DFT results

[r²SCAN] tetragonal HfCoGe₂ (P4/nmm), tungsten on the hafnium site, 1 of 8 replaced: a-axis lattice constant = 3.754 Å, lattice constant c = 8.727 Å, doped-site bond distance d_avg, averaged over the 12 nearest neighbours = 2.817 Å, atomic volume change ΔΩ/Ω_0 = -1.548 %
[r²SCAN] monoclinic CdZn₇S₆Te₂ (Cm): a-axis lattice constant = 13.72 Å, b lattice parameter = 7.985 Å, lattice constant c = 6.531 Å
[r²SCAN] NaLaOsH6 (F-43m): a-axis lattice constant = 7.328 Å
[r²SCAN] orthorhombic Pd₅Cu₂Sb (Fmmm): a-axis lattice constant = 9.225 Å, b lattice parameter = 9.232 Å, lattice constant c = 11.34 Å